DFT results

Task: estimate the r²SCAN result for AlNiTb (space group P-62m).
Answer: theoretical density 7.53 g/cc, energy relative to the most stable decomposition products 6 meV per atom and density of states at the Fermi level 0.77 per eV per atom